## Nb$_2$Mg (space group I4/mmm, No. 139)
HSE06 results
N(E) within ~0.2 eV of E$_F$: 0.996 states/eV per atom
Fermi velocity averaged over the Fermi surface: 3.313 10⁵ m/s

## Sc$_2$NiAl$_3$ (space group R$\bar{3}$m, No. 166)
LDA results
computed bandgap: 0.00 eV

## TmBi$_2$O$_4$Cl (space group P4/mmm, No. 123)
SevenNet-l3i5 (machine-learned potential) results
ΔE$_f$: -2.07 eV per atom

## CaCu2O3 (space group Pmmn), +1.5% uniaxial strain along [100]
HSE06 results
atomic volume: 12.4 Å^3/atom

## MgCdHgS$_3$ (space group C222$_1$, No. 20)
HSE06 results
atomic volume: 24.7 Å^3/atom

## Cu3Ni (space group P4/mmm)
PBEsol results
atomic volume: 11.1 Å^3/atom

## Al$_5$HfN$_6$ (space group C2/m, No. 12)
r2SCAN results
atomic volume: 8.9 Å^3/atom

## Sr$_2$HfNiO$_6$ (space group P4/mmm, No. 123), -2.25% biaxial strain parallel to (110)
MS0 results
remark: doubtful: the average over energy may be far from the value at the Fermi level itself, and can even change the other way
N(E) within ~0.2 eV of E$_F$: 0.312 states/eV per atom